{"formula": "C11b Ti2Pd", "case": "Re_Pd, 1 out of 9", "xc": "r2SCAN+SOC", "electronic density of states near the Fermi level (within about 0.4 eV) [states/eV per atom]": 0.709}
{"formula": "K2H2AlOF5", "sg": "Cmcm", "case": "Pb_Al, 1 out of 4", "xc": "HLE17", "total spin moment m_s of the cell [Bohr magnetons]": 1.013, "highest spin moment of any atom [Bohr magnetons]": 0.346}
{"formula": "FePt4Ni4", "sg": "I4/mmm", "case": "(100) surface, 7.8 Å film", "xc": "mBEEF", "remark": "doubtful: it includes the strain energy of another functional's geometry", "surface energy γ [J/m²]": 2.14}
{"formula": "beta-gallium(III) selenide", "case": "C_Ga (site 2 of 2), 1 out of 12", "xc": "HSE06", "computed widest band gap in the vicinity of the Fermi level [eV]": 1.568, "computed energy gap between occupied and unoccupied states [eV]": 1.568, "total spin moment m_s of the cell [Bohr magnetons]": 1, "highest spin moment of any atom [Bohr magnetons]": 0.484, "measured": "undoped Ga2Se3 (β, Cc): band gap = 1.96 eV (300 K, indirect, electroabsorption)"}
{"formula": "ScAgH4Cr2O10", "sg": "P-1", "case": "neutral O vacancy (site 3 of 5), 36-atom cell", "xc": "r²SCAN", "mean outward relaxation of the nearest neighbours around the defect [Å]": 0.704, "max. displacement of host atoms [Å]": 1.020}
{"formula": "(001)-oriented FeZn2 surface", "sg": "Cmcm", "case": "slab thickness = 6.3 Å", "xc": "PBEsol+DMFT", "maximum long-time d-shell magnetic moment in the paramagnetic phase [Bohr magnetons]": 2.239, "maximum short-time (τ = 0) d-shell moment [Bohr magnetons]": 2.534}
{"formula": "half-Heusler NbIrGe", "sg": "F-43m", "case": "V_Ge (q = 0), 48-site supercell", "xc": "GAM", "remark": "doubtful: the moment doesn't fit the electron count, so bands are partly filled on this k-mesh", "computed widest band gap in the vicinity of the Fermi level [eV]": 0.375, "computed energy gap between occupied and unoccupied states [eV]": 0.000}
{"formula": "Fe2Ga2S5", "sg": "P63/mmc", "xc": "HLE17", "remark": "not the ground state", "electronic density of states near the Fermi level (within about 0.4 eV) [states/eV per atom]": 0.558, "spin polarization P close to the Fermi level [%]": -96.90, "highest spin moment of any atom [Bohr magnetons]": 3.485}